With RPBE on r²SCAN geometries, we obtain for a Ni_i center in Ta (Im-3m, no. 229) (remark: not checked against measurements) a dissolution energy of Ni, referenced to bulk Ni of 2.42 eV.

With optB88-vdW//r²SCAN+rVV10, we obtain for the reaction Ru(tmm)(CO)3 → C7H5O3Ru* + H* (by C-H scission; Ru(tmm)(CO)3 = tricarbonyl(trimethylenemethane)ruthenium) at a full inhibitor layer of 1,2,4-triazole (bound by triazole → C2H3N3*; 3.8 per nm²), less one molecule per cell, on bare Ru(0001) surface (1.57 nm² cell) (remark: not checked against measurements; the inhibitors move aside, over an unknown barrier) an energy of the adsorbed products relative to the separated reactants of -1.39 eV.

With DD-RSH-CAM, we obtain for a F_i center in cubic Y2O3 (Ia-3, no. 206) (remark: a lower state may be missing; the guest may have taken a host atom's site; a further charge may be stable; this method missed its lab check) a highest thermodynamically stable charge state of 1 e.

Calculations on H2O on a-Si3N4 with 4.3 F and 4.3 NH per nm² (coverage 0.86 per nm², reacted: split into OH (on Si) and H (on N), 1 O-H bond opened) with RPBE-D3//r²SCAN+rVV10 (remark: not checked against measurements; one small patch, and a learned potential made the glass; the surface is metastable, as it has a lower form; other products may be lower) yield an energy of reactive adsorption from the gas phase, negative for exothermic adsorption of -1.42 eV.

Calculations on wurtzite GaN alloyed with Mg and Zr at 12.5% and 12.5% of the cation sites, respectively (stress-free, one quasi-random Ga36Mg6Zr6N48 cell) with r²SCAN+rVV10 (remark: not checked against measurements) yield a lattice parameter a of 3.262 Å and a cell parameter c of 5.195 Å.

Calculations on the gas-phase oxidative addition IrCl(CO)3 + SiH4 → IrH(SiH3)Cl(CO)3 with PW6B95-D3(BJ)//ωB97X-D3(BJ) (remark: the same calculation in ωB97M-V missed its lab check on transition metals' reaction enthalpies) yield a reaction enthalpy ΔH_r (298 K) of -39.7 kJ mol⁻¹.

Calculations on the reaction Ir(EtCp)(cod)(g) + Al(CH3CH(CH2)CH3)3(g) → IrAl(s) + cyclo[C(CCH2)CHCHCHCH](g) + 1/2 CH2CHCCH(g) + 6 CH3CCH(g) + 8 H2(g) (cod: 1,5-cyclooctadiene) with optB88-vdW//rev-vdW-DF2 (remark: this method missed its lab check, putting depositions too far uphill) yield a reaction energy from total electronic energies of 17.25 eV, a Gibbs free energy change at 200 °C for gaseous reactants and products each at 1 bar of 5.04 eV, a Gibbs free energy change at 300 °C for gaseous reactants and products each at 1 bar of 2.96 eV and a Gibbs free energy change at 400 °C for gaseous reactants and products each at 1 bar of 0.88 eV.

With r²SCAN+rVV10, we obtain for one Li atom on a freestanding ML h-BN membrane with a single N-site vacancy (V_N) (where it lands from below) (remark: this method missed its lab check) a Δz from the sheet mid-plane (positive upward) of -1.77 Å.

With rev-vdW-DF2, we obtain for the reaction Ti(CH3)2Cp2* → Ti(cyclo[CCHCHCHCH])(CH3)2(Cp)* + H* on Si-terminated TiSi(210) (axes b < c < a) a d_TS(C-H), breaking bond of 1.53 Å, an imaginary frequency of the transition state (magnitude, rigid slab) of 469 1/cm, a net Bader charge of the adsorbate at the transition state of -0.75 e and a ZPE correction to the forward barrier of -0.19 eV.

With LDA on r²SCAN+rVV10 geometries, we obtain for a freestanding (110)-oriented HfO2 thin film 8 cation layers thick, cut from the ferroelectric orthorhombic Pca2_1 phase (polar axis c, with 3 NH3 taken up on each face per 36 Å² cell) (remark: not checked against measurements; some molecules are loosely bound and turn easily; sensitive to the arrangement of H) a magnitude of the vacuum potential step across the slab of 0.01 eV.

With r2SCAN, we obtain for TiSi2 (Fddd, no. 70) (C54 structure, axes b < a < c, in tension along [001], other stresses relaxed) an ε_trans (⊥ load, ⊥ [100]) at ε_axial = +1% of -0.2 %, an ε_trans (⊥ load, ⊥ [100]) at ε_axial = +2.5% of -0.6 %, an ε_trans (⊥ load, ⊥ [100]) at ε_axial = +5% of -1.1 % and an ε_trans (⊥ load, ⊥ [100]) at ε_axial = +7.5% of -1.5 %.

With TASK on r²SCAN geometries, we obtain for the prism-plane stacking fault with (11-20) fault plane in BN (P63mc, no. 186) (with a shift of 1/2[1-101], repeated every 31 Å) (remark: not checked against measurements) a calculated band gap of the perfect crystal of 6.301 eV.

With r²SCAN-D4//ωB97X-D3(BJ), we obtain for the reactant complex of the gas-phase oxygen transfer MoI4 + N2O → MoOI4 + N2 (triplet) (remark: not checked against measurements) an enthalpy relative to the separated reactants at 298 K of -4.9 kJ mol⁻¹.

With ωB97M-V//ωB97X-D3(BJ), we obtain for gaseous RhFCl2 (name: dichlorofluororhodium) (remark: a ground state's spin is unsure) an energy of the optimised cation relative to the vertically ionised molecule of -0.09 eV and an energy of the optimised anion relative to the vertically formed anion of -0.33 eV.

Calculations on a Zn atom (neighbours O at 1.81, 1.82 and 2.05 Å; nearest metal Ga at 2.94 Å; 2.38 Å from the defect) at an O vacancy (charge +1; the missing O was bonded to 2 Ga and 1 Zn; nearest metals Ga at 1.8 Å, Ga at 1.8 Å, Zn at 2.4 Å, Ga at 3.9 Å and In at 3.9 Å) in a-InGaZnO4 with HSE06 on r²SCAN geometries (remark: a learned potential made the glass; this form is never the stable one in HSE06) yield an atomic s spin population ρ_s in the PAW sphere of -0.001 electrons, an on-site p spin magnetisation within the PAW radius of 0.004 electrons and a spin-up minus spin-down d occupation in the atom's PAW sphere of 0.007 electrons.

Calculations on the gas-phase reaction Ti(NMe2)3(OiPr) → Ti(NMe2)3(OH) + propene with PBE0-D3(BJ) (remark: not checked against measurements) yield a ΔrH(298 K) of 81.7 kJ mol⁻¹ and a molar reaction entropy Δ_rS_m at 298 K and 1 bar of 187 J/(mol K).

With r2SCAN, we obtain for C in place of O with additional H near the interface of amorphous SiO2 atop amorphous InGaZnO4 in model 2 (1.7 Å into the amorphous SiO2 from interface 1) (remark: one site in one model; a metastable level in HSE06; the passivant doesn't stay bonded at the defect; includes a wider rearrangement of the stack; its depth differs with its charge; the same calculation in HSE06 missed its lab check) a (+3/+2) charge transition level above the a-InGaZnO4 VBM of 0.67 eV.

Calculations on CH3NC(CH3)NC(ads) → CH3CNCH3(ads) + CN(ads) on mixed-terminated (Al/Ni) NiAl(110) with r²SCAN+rVV10//rev-vdW-DF2 (remark: not checked against measurements) yield a reaction energy for separately adsorbed reactants and products of -0.23 eV.

With rev-vdW-DF2, we obtain for the band of the Hf-N stretch of N bonded to two C and Hf (mixed with the skeletal bend at N bonded to two C and Hf; the lower in wavenumber of 2 such; one mode per cell) at the reacting site before the step O-H* + O-Hf(C5H5)(NMe2)2* → (O)2Hf(C5H5)(NMe2)* + HNMe2 (earlier: HfCp(NMe2)3 binds at O-H and loses NMe2 as HNMe2) on amorphous SiO2 surface model (OH coverage = 4.1 nm⁻²) (1.5 nm² cell) (remark: one small patch, and a learned potential made the glass) a mean length of the bonds involved in the stretch of 2.095 Å.

Calculations on Pd7Ga3 (C2/m, no. 12) (r2SCAN structure, axes b < c < a) with r²SCAN + Boltzmann transport with a constant mean free path (remark: not checked against measurements) yield a [ρ(B) − ρ(0)]/ρ(0) (orbital, B ⊥ J, mean of three axes, Bλ = 100 T nm) of 2.4 %, a [ρ(B) − ρ(0)]/ρ(0) (orbital, B ⊥ J, mean of three axes, Bλ = 1000 T nm) of 56 %, an orbital LMR at B × MFP = 100 T nm (mean of three axes) of 1.3 % and an orbital LMR at B × MFP = 1000 T nm (mean of three axes) of 29 %.

Calculations on the decomposition of chemisorbed or physisorbed SiHF2 to surface-bound SiHF and F on Ni/Si-terminated NiSi(111) with optB88-vdW//rev-vdW-DF2 (remark: the same calculation in rev-vdW-DF2 missed its lab check; the saddle has no imaginary mode on a rigid slab) yield a forward activation barrier from the adsorbed reactant of 0.63 eV.

Calculations on the reaction Zr* + 4 F* + Al(CH3)3(g) → Zr vacancy + ZrF3(CH3)(g) + AlF(CH3)2(g) at a top Zr atom (originally bonded to 6 F) on a-ZrF4 (1.39 nm² cell) with r²SCAN+rVV10 (remark: this method missed its lab check on which materials etch; one site of one small amorphous model) yield an overall reaction energy, normalized per atom removed of 3.19 eV.

Calculations on Ag3 cluster on Ag(111) (lowest heaped or upright form) with r²SCAN+rVV10 yield a minimum Ag–Ag distance within the cluster of 2.66 Å, a minimum distance to surface Ag atoms of 2.75 Å, a net Bader charge of the cluster of 0.03 e, a net Hirshfeld spin moment of the cluster of 0.0 μ_B and a metal–support adhesion energy of the whole cluster, with the free cluster held in its adsorbed shape (positive if bound) of 3.99 eV.

With PBEsol on r²SCAN geometries, we obtain for the intrinsic stacking fault (ISF) on (111) in SiC (F-43m, no. 216) (with 10×10²⁰ free holes per cm³) (remark: not checked against measurements) a fault energy per unit area of -10.1 mJ/m².